First-principles data

Sc2V3O8 [Cmc21]
functional: DFT-r2SCAN
remark: the magnetic order is undecided
net spin moment: 0.38 μB/atom

Bi<sub>2</sub>Sn<sub>2</sub>S<sub>5</sub> [P-3m1]
functional: rev-vdW-DF2
net spin moment: 0.00 μB/atom

(C<sub>2</sub>H<sub>7</sub>ON<sub>4</sub>)(C<sub>2</sub>N<sub>3</sub>) [C2/c]
functional: r2SCAN+rVV10
net spin moment: 0.00 μB/atom

Ru2FeSn [Fm-3m]
functional: DFT-r2SCAN
net spin moment: 1.09 μB/atom
experiment: saturation moment per atom = 0.825 μB (Heusler, 77 K, in a field of 7 kOe)

Y2CSe [R-3m]
functional: DFT-r2SCAN
net spin moment: 0.00 μB/atom

CuZn2AlTe4 [I-4]
functional: r2SCAN+rVV10
net spin moment: 0.00 μB/atom

trigonal NaKTeO₃ [P3̄, no. 147]
functional: DFT-HSE06
net spin moment: 0.00 μB/atom

UMn [Fd-3m]
functional: DFT-r2SCAN
net spin moment: 0.49 μB/atom

MgSiSbP [I2<sub>1</sub>2<sub>1</sub>2<sub>1</sub>]
functional: DFT-r2SCAN
net spin moment: 0.00 μB/atom

NaAgPdSe2 [Cmc21]
functional: r2SCAN+rVV10
net spin moment: 0.00 μB/atom

K2Ag5In4 [Fmmm]
functional: DFT-r2SCAN
net spin moment: 0.00 μB/atom

TlDyCl4 [C2/c]
functional: r2SCAN+rVV10
remark: 4f moments left out
net spin moment: 0.00 μB/atom